Computed values

PBE gives a sheet of ZrS2 (on the lattice of SnS2) an average nearest-neighbor distance of 2.577 angstrom, a thickness d from the bottommost to the topmost atom of 2.885 angstrom and an average distance from the Zr site to its 6 nearest neighbors of 2.577 angstrom.
PBE gives Pt4Pd in R-3m (+1.6% biaxial strain in the (0001) plane, other dimensions held) an average nearest-neighbor distance of 2.813 angstrom, a shortest Pd nearest-neighbour distance of 2.810 angstrom and a distance from Pd to its farthest first-shell neighbor of 2.842 angstrom.
r2SCAN+D3(BJ) predicts that In2Ga2SSe3 in P3m1 (+2% biaxial strain in the (0001) plane, other dimensions held) has an average nearest-neighbor distance of 2.539 angstrom, a shortest Ga nearest-neighbour distance of 2.437 angstrom and a distance from Ga to its farthest first-shell neighbor of 2.507 angstrom.
PBEsol predicts that LaY3O6 in Cm (+1.6% uniaxial strain along [001], other dimensions held) has an average nearest-neighbor distance of 2.262 angstrom, a shortest La nearest-neighbour distance of 2.330 angstrom and a distance from La to its farthest first-shell neighbor of 2.796 angstrom.
PBEsol predicts that anatase-type ZrO2 (on the lattice of SnO2) has an average nearest-neighbor distance of 2.058 angstrom and an average distance from the Zr site to its 6 nearest neighbors of 2.076 angstrom.
PBE gives HfSi2N4 in Pm (on the lattice of GeSi2N4) an average nearest-neighbor distance of 1.767 angstrom and an average distance from the Hf site to its 4 nearest neighbors of 1.974 angstrom.
PBE gives ZrZnP in P-62m (on the lattice of ZrCoP) an average nearest-neighbor distance of 2.418 angstrom and an average distance from the Zn site to its 12 nearest neighbors of 2.698 angstrom.
PBE gives AgAlTe2 in R-3m (on the lattice of AuAlTe2) an average nearest-neighbor distance of 2.876 angstrom and an average distance from the Ag site to its 6 nearest neighbors of 2.977 angstrom.
PBE predicts that ZnO (+3.6% shear strain between [1-100] and [0001]) has an average nearest-neighbor distance of 2.002 angstrom, a shortest Zn nearest-neighbour distance of 2.002 angstrom and a distance from Zn to its farthest first-shell neighbor of 2.012 angstrom.
PBEsol predicts that In5As2Sb3 in R3m (on the lattice of In5P2Sb3) has an average nearest-neighbor distance of 2.685 angstrom and an average distance from the As site to its 4 nearest neighbors of 2.651 angstrom.
r2SCAN predicts that TaW3Mo2 in Cm (-3% uniaxial strain along [010], other dimensions held) has an average nearest-neighbor distance of 2.699 angstrom, a shortest Mo nearest-neighbour distance of 2.700 angstrom and a distance from Mo to its farthest first-shell neighbor of 2.762 angstrom.
PBEsol gives Ta in Im-3m (remark: doubtful) an average nearest-neighbor distance of 2.843 angstrom and an average distance from the Ta site to its 8 nearest neighbors of 2.843 angstrom.
PBE gives Y2TaNbO8 in C2 (+2.25% biaxial strain in the (010) plane, other dimensions held) an average nearest-neighbor distance of 1.979 angstrom, a shortest Nb nearest-neighbour distance of 1.853 angstrom and a distance from Nb to its farthest first-shell neighbor of 1.941 angstrom.
PBE gives SrCaRe2Bi4 in P4mm (on the lattice of SrCaMn2Bi4) an average nearest-neighbor distance of 3.072 angstrom and an average distance from the Re site to its 4 nearest neighbors of 2.816 angstrom.
r2SCAN gives GaP (on the lattice of AlP) an average nearest-neighbor distance of 2.370 angstrom and an average distance from the Ga site to its 4 nearest neighbors of 2.370 angstrom.
PBE+D3(BJ) predicts that SnSeTe in P3m1 (on the lattice of PtSeTe) has an average nearest-neighbor distance of 2.731 angstrom and an average distance from the Sn site to its 6 nearest neighbors of 2.751 angstrom.
PBE gives Ni2Ge in P63/mmc (on the lattice of Pd2Ge) an average nearest-neighbor distance of 2.611 angstrom and a mean radius of the first coordination shell around the nickel site of 2.801 angstrom.
PBE gives GeC in Cm (on the lattice of SiC) an average nearest-neighbor distance of 1.743 angstrom and a mean radius of the first coordination shell around the germanium site of 1.952 angstrom.
PBEsol gives an ultrathin sheet of ordered W0.5Mo0.5Se2 (+3% biaxial strain in its plane) an average nearest-neighbor distance of 2.537 angstrom, a thickness d from the bottommost to the topmost atom of 3.268 angstrom, a shortest W nearest-neighbour distance of 2.535 angstrom and a distance from W to its farthest first-shell neighbor of 2.541 angstrom.
PBE predicts that MnNi in P4/mmm (on the lattice of MnPd) has an average nearest-neighbor distance of 2.717 angstrom and an average distance from the Ni site to its 12 nearest neighbors of 2.759 angstrom.
r2SCAN gives ordered Zr0.5Ti0.5Si in Pmn21 (-4.5% uniaxial strain along [010], other dimensions held) an average nearest-neighbor distance of 2.509 angstrom, a shortest Ti nearest-neighbour distance of 2.538 angstrom and a distance from Ti to its farthest first-shell neighbor of 2.739 angstrom.
PBE gives Pb2Sn2S3Se in R3m (+1.8% shear strain between [0001] and [1-100]) an average nearest-neighbor distance of 2.878 angstrom, a shortest Se nearest-neighbour distance of 2.907 angstrom and a distance from Se to its farthest first-shell neighbor of 3.224 angstrom.
PBEsol gives pyrite-type ZnSe2 in Pa-3 (-3% uniaxial strain along [110], other dimensions held) an average nearest-neighbor distance of 2.439 angstrom, a shortest Zn nearest-neighbour distance of 2.572 angstrom and a distance from Zn to its farthest first-shell neighbor of 2.622 angstrom.
PBEsol predicts that Mg2ZnO3 in I4/mmm (+1.6% uniaxial strain along [100], other dimensions held) has an average nearest-neighbor distance of 2.107 angstrom, a shortest O nearest-neighbour distance of 2.097 angstrom and a distance from O to its farthest first-shell neighbor of 2.136 angstrom.